Computed values

We ran transition-state theory on optB88-vdW//r2SCAN+rVV10 on MoCl5 adsorbed on a full inhibitor layer of phenylphosphonic acid (bound by PhPO3H2 → PC6H6O3* + ½ H2; 4.5 per nm²) on clean TiN(100) (A = 1.78 nm², P = 10 Pa) (remark: not checked against measurements; each molecule is taken to wait as the bound ion; the adsorbed precursor is ionized, so this holds only at about one per cell; with estimated vibrations) and found that its lg θeq for molecular adsorption at 400 °C, with no reactions considered is -0.8.

When the reaction [C2H3O2]* + WF6 → F* + [C2H3O2]WF5* at a full inhibitor layer of acetic acid (bound by AcOH → C2H3O2* + ½ H2; 7.4 per nm²) on bare W(110) (1.48 nm² cell) is calculated with r2SCAN+rVV10 (remark: not checked against measurements), the reaction energy from the separated reactants to the adsorbed products is 0.16 eV.

We ran transition-state theory on optB88-vdW//r2SCAN+rVV10 on the reaction GeCl4 → GeCl3* + Cl* on amorphous HfO2 surface with an OH density of 6.7 nm⁻² (A = 1.19 nm², P = 10 Pa) (remark: r2SCAN+rVV10 missed its lab check on sticking probabilities; a higher saddle may lie on the way; a lower path may exist; one patch of a glass that a learned potential made; the product can fall back, so it assumes a further step that takes 1 s; with estimated vibrations) and found that its log10 of the site-normalized net reaction rate in s⁻¹ at 150 °C, with competing channels neglected is 0.6, its log10 of the site-normalized net reaction rate in s⁻¹ at 250 °C, with competing channels neglected is -2.2, its log10 of the site-normalized net reaction rate in s⁻¹ at 350 °C, with competing channels neglected is -4.1 and its log10 of the site-normalized net reaction rate in s⁻¹ at 450 °C, with competing channels neglected is -5.4.

We ran transition-state theory on optB88-vdW//r2SCAN+rVV10 on the reaction Ru(EtCp)2 → C14H17Ru* + H* (by C-H scission; Ru(EtCp)2 = bis(ethylcyclopentadienyl)ruthenium) at a full inhibitor layer of (dimethylamino)trimethylsilane (bound by SiMe3(NMe2) → SiC5H14N* + ½ H2; 2.2 per nm²), less one molecule per cell, on Ru (10-10), bare (A = 0.92 nm², P = 10 Pa) (remark: not checked against measurements; crowded by its periodic images; its electronic state is in doubt; r2SCAN+rVV10's magnetism here may be an artefact; with estimated vibrations) and found that its Arrhenius activation energy for reaction from the adsorbed state (250 °C) is 0.55 eV and its log10 of the surface reaction rate constant relative to the adsorbed state, k in s⁻¹, T = 250 °C is 8.3.

We ran HSE06-D3(BJ)//r2SCAN+rVV10 on the reaction O-H* + MoO2Cl2 → O-MoO2Cl* + HCl at a full inhibitor layer of butylsilane (bound by SiH3(nBu) + H* → SiC4H11* + H2; 2.7 per nm²), less one molecule per cell, on amorphous Al2O3 with 7.2 OH per nm² (1.11 nm² cell) (remark: not checked against measurements; a higher saddle may lie on the way; an unconfirmed saddle; one patch of a glass that a learned potential made; the slab has a lower form) and found that its energy of the transition state with respect to the separated reactants is -0.41 eV and its activation energy from the adsorbed state is 0.50 eV.

When the reaction HfCpCl3 → Hf(C5H5)Cl2* + Cl* (HfCpCl3 = trichloro(cyclopentadienyl)hafnium) at a full inhibitor layer of acetic acid (bound by AcOH → C2H3O2* + ½ H2; 6.7 per nm²), less one molecule per cell, on Cu (111), bare (A = 1.48 nm², P = 10 Pa) is calculated with transition-state theory on optB88-vdW//r2SCAN+rVV10 (remark: not checked against measurements; from a constrained structure, not a true saddle; the inhibitors move aside, over an unknown barrier; the top may be a constrained point on the way into the layer; with estimated vibrations), the log10 of the back-reaction rate constant in s⁻¹ at 250 °C is 12.8 and the log10(forward TOF / s⁻¹) at 250 °C, without the back reaction is 4.1.

We ran HSE06-D3(BJ)//r2SCAN+rVV10 on the reaction O-H* + RuCpEt(CO)2 → O-RuEt(CO)2* + CpH (RuCpEt(CO)2 = dicarbonyl(cyclopentadienyl)(ethyl)ruthenium) at a full inhibitor layer of bis(dimethylamino)dimethylsilane (bound by SiMe2(NMe2)2 + H* → SiC4H12N* + C2H7N; 2.1 per nm²) on amorphous SiO2 surface with an OH density of 4.1 nm⁻² (lateral cell area: 1.45 nm²) (remark: not checked against measurements; one patch of a glass that a learned potential made; the slab has a lower form) and found that its reaction energy from the separated reactants to the adsorbed products is 1.74 eV.

We ran transition-state theory on r2SCAN+rVV10 (no better than guessing on published processes) on the initial uptake of tricarbonyl(trimethylenemethane)ruthenium with no inhibitor on H:Si(110) with one H per top Si atom vs a-SiO2 (4.1 OH nm⁻²) (precursor pressure of 10 Pa) (remark: this method missed its lab check on sticking probabilities; first steps on ideal surfaces, not a film's selectivity; one patch of a glass that a learned potential made; the limits are for a further step that takes 1 s or no time; the reference surface relaxed to a lower form; the slab has a lower form; this approach missed its lab check on selectivity) and found that its lower bound on log10 of the H:Si(110)-to-SiO2 uptake rate ratio (250 °C) is -11.1, its lower bound on log10 of the H:Si(110)-to-SiO2 uptake rate ratio (350 °C) is -9.0, its upper bound of lg(r(H:Si(110))/r(SiO2)) at T = 250 °C is -7.6 and its upper bound of lg(r(H:Si(110))/r(SiO2)) at T = 350 °C is -4.0.

When the reaction Hf(NMe2)4 → C8H23HfN4* + H* (by C-H scission; Hf(NMe2)4 = tetrakis(dimethylamido)hafnium) at a full inhibitor layer of butanethiol (bound by BuSH → C4H9S* + ½ H2; 6.5 per nm²) on clean NiAl(110) (A = 0.92 nm², P = 10 Pa) is calculated with transition-state theory on rev-vdW-DF2//r2SCAN+rVV10 (remark: not checked against measurements; a surface atom is drawn up, over an unknown barrier; crowded by its periodic images; from a constrained structure, not a true saddle; the final products' energy is unknown; the inhibitors move aside, over an unknown barrier; with estimated vibrations), the log10 of the site-normalized net reaction rate in s⁻¹ at 150 °C, with competing channels neglected is -81.9, the log10 of the site-normalized net reaction rate in s⁻¹ at 250 °C, with competing channels neglected is -67.5 and the log10 of the site-normalized net reaction rate in s⁻¹ at 350 °C, with competing channels neglected is -57.7.

We ran transition-state theory on r2SCAN+rVV10 on bis(cyclopentadienyl)dihydridomolybdenum adsorbed on a full inhibitor layer of acetic acid (bound by AcOH + NH2* → C2H3O2* + NH3; 4.3 per nm²) on NH2/NH-terminated amorphous Si3N4 (4.3 NH2/nm², 4.3 NH/nm²) (lateral cell area: 1.16 nm²) (remark: not checked against measurements; one patch of a glass that a learned potential made; the slab has a lower form; with estimated vibrations) and found that its Arrhenius activation energy of molecular desorption at 250 °C is 0.72 eV, its log10 of the frequency factor for molecular desorption in s⁻¹ at 250 °C is 17.0, its base-10 logarithm of the rate constant for desorption of the intact molecule in s⁻¹ at 150 °C is 8.4, its base-10 logarithm of the rate constant for desorption of the intact molecule in s⁻¹ at 250 °C is 10.1 and its base-10 logarithm of the rate constant for desorption of the intact molecule in s⁻¹ at 350 °C is 11.2.

We ran transition-state theory on rev-vdW-DF2//r2SCAN+rVV10 on the reaction [C4H9O3P]H* + Hf(NMe2)4 → [C4H9O3P]Hf(NMe2)3* + HNMe2 (Hf(NMe2)4 = tetrakis(dimethylamido)hafnium) at a full inhibitor layer of butylphosphonic acid (bound by BuPO3H2 → PC4H10O3* + ½ H2; 5.4 per nm²), less one molecule per cell, on Co (0001), bare (A = 1.47 nm², P = 10 Pa) (remark: not checked against measurements; an unconfirmed saddle; with estimated vibrations) and found that its Arrhenius activation energy for reaction from the adsorbed state (250 °C) is 1.97 eV, its log10 of the surface reaction rate constant relative to the adsorbed state, k in s⁻¹, T = 250 °C is -9.1 and its log10 of the reactive sticking coefficient at 250 °C is -24.1.

When tricarbonyl(trimethylenemethane)ruthenium adsorbed on GaN(0001) with a mixed 3:1 OH:H2O termination, one group on every top Ga atom (lateral cell area: 1.05 nm²) is calculated with ωB97M-V//r2SCAN+rVV10 (remark: not checked against measurements; the polar slab has an unscreened field; the slab has a lower form), the molecular adsorption energy (negative if bound) is -0.53 eV.

We ran rev-vdW-DF2//r2SCAN+rVV10 on MoO2Cl2 adsorbed on a full inhibitor layer of benzenethiol (bound by PhSH → C6H5S* + ½ H2; 2.0 per nm²), less one molecule per cell, on Mo (110), bare (lateral cell area: 1.54 nm²) (remark: not checked against measurements) and found that its molecular adsorption energy (negative if bound) is -4.32 eV.

We ran r2SCAN+rVV10 on the reaction [C6H5N]H* + MoO2Cl2 → [C6H5N]MoOCl2(OH)* at a full inhibitor layer of aniline (bound by aniline → C6H6N* + H*; 3.6 per nm²) on bare CoSi2(111) slab with a Si-Co-Si top trilayer (lateral cell area: 1.10 nm²) (remark: an unconfirmed saddle) and found that its transition-state H–O distance (reacting atoms) is 1.17 angstrom, its transition-state Mo–N distance (reacting atoms) is 2.40 angstrom and its transition-state N–H distance (reacting atoms) is 1.34 angstrom.

We ran rev-vdW-DF2//r2SCAN+rVV10 on the reaction Si-H* + MoOCl4 → Si-Cl* + MoHOCl3 on Si(110), with one H on each top Si atom (1.25 nm² cell) (remark: not checked against measurements) and found that its reaction energy between isolated reactants and isolated products is -0.19 eV.

We ran transition-state theory on rev-vdW-DF2//r2SCAN+rVV10 on the reaction [C4H9S]* + Ru(tmm)(CO)3 → [C4H9S]Ru(tmm)(CO)2* + CO (Ru(tmm)(CO)3 = tricarbonyl(trimethylenemethane)ruthenium) at a full inhibitor layer of butanethiol (bound by BuSH + OH* → C4H9S* + H2O; 4.1 per nm²), less one molecule per cell, on OH-terminated a-MoO3 (4.1 OH/nm²) as a model for molybdenum native oxide (A = 1.46 nm², P = 10 Pa) (remark: not checked against measurements; from a constrained structure, not a true saddle; one patch of a glass that a learned potential made; with estimated vibrations) and found that its log10 of the surface reaction rate constant relative to the adsorbed state, k in s⁻¹, T = 250 °C is -5.4.

When the reaction Hf(NMe2)4 → C8H23HfN4* + H* (by C-H scission, on the surface's metal atoms; Hf(NMe2)4 = tetrakis(dimethylamido)hafnium) at a full inhibitor layer of bis(dimethylamino)dimethylsilane (bound by SiMe2(NMe2)2 → SiC4H12N* + C2H6N*; 1.3 per nm²), less one molecule per cell, on bare TaN(100), cubic phase, distorted (A = 1.54 nm², P = 10 Pa) is calculated with transition-state theory on rev-vdW-DF2//r2SCAN+rVV10 (remark: not checked against measurements; its electronic state is in doubt; the ideal slab's distortion is peculiar to this cell; with estimated vibrations), the Arrhenius activation energy for reaction from the adsorbed state (250 °C) is 0.22 eV, the log10 of the surface reaction rate constant relative to the adsorbed state, k in s⁻¹, T = 250 °C is 11.0, the log10 of the back-reaction rate constant in s⁻¹ at 250 °C is 6.8 and the log10 of the reactive sticking coefficient at 250 °C is 0.0.

We ran r2SCAN+rVV10 on the reaction Ru(tmm)(CO)3 → Ru(tmm)(CO)2* + CO (Ru(tmm)(CO)3 = tricarbonyl(trimethylenemethane)ruthenium) on Si0.5Ge0.5(100), with OH on each dimer's Si and H on its Ge, on alternate sides of the row (1.22 nm² cell) (remark: this method missed its lab check on barriers; one random arrangement of the alloy) and found that its activation energy from the adsorbed state is 1.69 eV and its energy of the transition state with respect to the separated reactants is 1.06 eV.

When the initial uptake of (cyclopentadienyl)trimethoxohafnium with no inhibitor on bare Cu(111) vs. a-Al2O3 (7.2 OH/nm²) (precursor pressure of 10 Pa) is calculated with transition-state theory on optB88-vdW//r2SCAN+rVV10 (no better than guessing on published processes) (remark: r2SCAN+rVV10 missed its lab check on sticking probabilities; first steps on ideal surfaces, not a film's selectivity; one patch of a glass that a learned potential made; the slab has a lower form; this approach missed its lab check on selectivity), the log10[uptake rate on Cu(111) / uptake rate on Al2O3] at 250 °C is -6.0.

When H2 adsorbed on native W oxide modelled as amorphous WO3 at an OH density of 4.1 nm⁻², after the reaction O-H* + MoOCl4 → O-MoOCl3* + HCl (lateral cell area: 1.46 nm²) is calculated with ωB97M-V//r2SCAN+rVV10 (remark: not checked against measurements; one patch of a glass that a learned potential made; the precursor's own reaction is doubtful; the reference surface relaxed to a lower form), the molecular adsorption energy (negative if bound) is -0.13 eV.

We ran rev-vdW-DF2//r2SCAN+rVV10 on H2 adsorbed on amorphous Ta2O5 with 4.7 OH per nm², carrying the product of O-H* + Ru(dmpd)2 → O-Ru(dmpd)* + Hdmpd (1.27 nm² cell) (remark: not checked against measurements; one patch of a glass that a learned potential made; the precursor's own reaction is doubtful; the reference surface relaxed to a lower form; the slab has a lower form) and found that its molecular adsorption energy (negative if bound) is -0.35 eV.

When the reaction O-[C3H9Si]* + Ru(EtCp)2 → O-Ru(EtCp)* + [C3H9Si]EtCp (Ru(EtCp)2 = bis(ethylcyclopentadienyl)ruthenium) at a full inhibitor layer of (dimethylamino)trimethylsilane (bound by SiMe3(NMe2) + H* → SiC3H9* + C2H7N; 2.8 per nm²) on model of the native oxide film on cobalt, wurtzite CoO(0001) with bridging OH at a surface density of 5.7 nm⁻² (lateral cell area: 1.40 nm²) is calculated with r2SCAN+rVV10 (remark: not checked against measurements; from a constrained structure, not a true saddle), the energy of the transition state with respect to the separated reactants is 5.74 eV and the activation energy from the adsorbed state is 6.34 eV.

When the reaction Ge-H* + MoOCl4 → Ge-(MoOCl4·H)* on Ge(100)-(2×1), with one H on each dimer atom (1.28 nm² cell) is calculated with rev-vdW-DF2//r2SCAN+rVV10 (remark: r2SCAN+rVV10 missed its lab check on barriers; a higher saddle may lie on the way), the energy of the transition state with respect to the separated reactants is 0.06 eV.

We ran transition-state theory on rev-vdW-DF2//r2SCAN+rVV10 on the reaction HfCl4 → HfCl3* + Cl* at a full inhibitor layer of trimethoxy(propyl)silane (bound by Si(nPr)(OMe)3 → SiC6H15O3* + ½ H2; 1.8 per nm²) on bare Pt(111) (1.67 nm² cell, gas at 10 Pa) (remark: not checked against measurements; from a constrained structure, not a true saddle; the top may be a constrained point on the way into the layer; with estimated vibrations) and found that its log10 of the back-reaction rate constant in s⁻¹ at 250 °C is 9.0.